DFT results

HfO4Zr [Pc, No. 7], nitrogen at an interstitial site (N(i)), polar orthorhombic phase, Hf and Zr in alternate (001) planes, charge 0, spin 1/2, about C1 symmetry, nucleus: Zr with 7 O at 2.02 to 2.25 Å and 1 N at 2.89 Å, 2.89 Å from the atom with the most spin by HSE06 (remark: the isotropic part is numerically unsure by about 3 MHz; the isotropic part lacks core polarization) => a_iso(⁹¹Zr) -6.28 MHz
*SiCl(CH3)2 → *Si(CH3)2 + *Cl over Co(0001) by harmonic transition-state theory on optB88-vdW//rev-vdW-DF2 (remark: the same calculation in rev-vdW-DF2 missed its lab check on barriers) => base-10 logarithm of the forward reaction rate constant in s⁻¹ at 200 °C 11.8, base-10 logarithm of the forward reaction rate constant in s⁻¹ at 300 °C 11.9, base-10 logarithm of the forward reaction rate constant in s⁻¹ at 400 °C 12.0, log10 of the reverse rate constant in s⁻¹ at 300 °C, per site at unit coverages 8.7
a-InGaZnO (In:Ga:Zn = 1:1:4), O atom (bonded to 2 In, 1 Ga and 1 Zn; 2.72 Å from the defect) at an O vacancy (charge +2; the missing O was bonded to 1 In, 1 Ga and 1 Zn; nearest metals In at 2.3 Å, Zn at 2.5 Å, Ga at 2.7 Å, In at 3.4 Å and In at 3.5 Å) by LAK on r²SCAN geometries (remark: such values missed their lab check; a learned potential made the glass) => ¹⁷O NMR quadrupolar coupling parameter C_Q 2.45 MHz
amorphous Al2O3 surface with an OH density of 7.2 nm⁻², reaction Mo(CO)6 → Mo(CO)5* + CO at a full inhibitor layer of bis(dimethylamino)dimethylsilane (bound by SiMe2(NMe2)2 + H* → SiC4H12N* + C2H7N; 1.8 per nm²), in-plane cell area 1.11 nm², pressure of the gas 10 Pa by transition-state theory on r²SCAN+rVV10 (remark: not checked against measurements; one patch of a glass that a learned potential made; the slab has a lower form; with estimated vibrations) => Arrhenius activation energy of the reaction from the adsorbed state at 250 °C 1.51 eV, log10 of the first-order pre-exponential factor for reaction of the adsorbed species in s⁻¹ at 250 °C 11.6, log k (base 10, k in s⁻¹) for the surface reaction from the adsorbed state at 250 °C -2.9, log10 of the rate constant of the reverse reaction in s⁻¹ at 250 °C 6.7, log10 γ (γ = reaction probability per collision) at 250 °C -15.2
CH2OH on Cl-precovered Rh(111) (6.0 Cl/nm²), 1.01 nm² of surface per periodic cell by optB88-vdW//rev-vdW-DF2 (remark: the same calculation in rev-vdW-DF2 missed its lab check on clean surfaces) => ΔEf (vs. CH4(g), H2O(g), H2(g)) 0.83 eV, change in adsorption energy relative to the clean surface (positive = weaker binding) -0.04 eV
diffusion of the Co vacancy along the coincidence interface of B20 CoSi(001) with bcc Ta(110), 6:15 lattice match, 1° rotation, strains of 2.7% and -3.2% in Ta by RPBE (remark: the same calculation in r2SCAN missed its lab check; an idealized interface; not relaxed in its magnetic state; the saddle's electronic state is unsure; the interface was relaxed in a higher electronic state) => migration barrier along the easiest direction, referenced to bulk -0.27 eV, migration barrier in the easiest direction minus the bulk's, plus the segregation energy -0.95 eV
rhombohedral AlLaO3 [R-3c, No. 167], H(i) migration, path: the lowest for long-range travel within one plane, charge -1 by PBEsol (remark: rough, as the host's stress is far from linear; a rival form or path lies close; not checked against measurements) => ΔP_min, lowest principal value of the transition-state elastic dipole tensor less the orientational average of the ground-state one (P > 0 for expansion) -4.3 eV, second-largest eigenvalue of the migration dipole tensor P_sad − ⟨Pgs⟩, ground state averaged over its orientations, positive sign for dilation 4.7 eV, largest principal value of the saddle-point elastic dipole tensor relative to the orientationally averaged ground-state dipole tensor (positive for lattice expansion) 19.0 eV
As2BaCu2 [I4/mmm, No. 139], at the r2SCAN equilibrium geometry by HSE06 => average Fermi velocity 6.72 ×10⁵ m/s
a-In-Ga-O (cation ratio In:Ga = 1:1), Ga atom (bonded to 4 O at 1.80 to 1.91 Å) (the lower in coupling of 2 such), defect-free, melt-quenched sample 1 by r²SCAN with semicore states (remark: such values missed their lab check; a learned potential made the glass) => NQCC C_Q for Ga-71 -21.0 MHz
gaseous ScCl2, name: scandium dichloride by binary-encounter-Bethe (BEB) theory on Hartree-Fock orbitals with an ωB97M-V threshold (remark: not checked against measurements; Hartree-Fock's electronic state may differ from DFT's) => σ_ion (total, electron impact, 50 eV) 10.0 Å², σ_ion (total, electron impact, 70 eV) 10.3 Å², σ_ion (total, electron impact, 100 eV) 9.88 Å², σ_ion (total, electron impact, 200 eV) 7.67 Å², σ_ion (total, electron impact, 500 eV) 4.43 Å², σ_ion (total, electron impact, 1000 eV) 2.67 Å²
*OSiO → *SiO + *O over Mo(110) by harmonic transition-state theory on r²SCAN+rVV10//rev-vdW-DF2 (remark: the same calculation in rev-vdW-DF2 missed its lab check on barriers) => base-10 logarithm of the forward reaction rate constant in s⁻¹ at 200 °C 10.7, base-10 logarithm of the forward reaction rate constant in s⁻¹ at 300 °C 11.1, base-10 logarithm of the forward reaction rate constant in s⁻¹ at 400 °C 11.4, log10 of the reverse rate constant in s⁻¹ at 300 °C, per site at unit coverages 5.4
amorphous Si3N4 with surface densities of 4.3 NH2 and 4.3 NH per nm², reaction RuCpEt(CO)2 → RuC9H10O2* (in which the surface's Si-N bond parts; RuCpEt(CO)2 = dicarbonyl(cyclopentadienyl)(ethyl)ruthenium) at a full inhibitor layer of acetic acid (bound by AcOH + NH2* → C2H3O2* + NH3; 4.3 per nm²), in-plane cell area 1.16 nm², pressure of the gas 10 Pa by transition-state theory on ωB97M-V//r²SCAN+rVV10 (remark: not checked against measurements; its edge-sharing tetrahedra may be unusually reactive; one patch of a glass that a learned potential made; the slab has a lower form; with estimated vibrations) => Arrhenius activation energy of the reaction from the adsorbed state at 250 °C 1.81 eV, log k (base 10, k in s⁻¹) for the surface reaction from the adsorbed state at 250 °C -7.1, log10 of the rate constant of the reverse reaction in s⁻¹ at 250 °C -0.7, lg(rf / s⁻¹) per site, reverse reaction excluded, T = 250 °C -13.0